First-principles data

TPSS predicts that LaYAl₂O₆ (space group Pmma, #51) (ordering with Pmma symmetry, 33% of pairs unlike) (remark: doubtful: it includes the strain energy of another functional's geometry) has a formation energy per atom of -3.43 eV per atom.
PET-OMat-S (machine-learned potential) gives Zr₃SiAs (space group Cmcm, #63) a formation energy per atom of -0.78 eV per atom.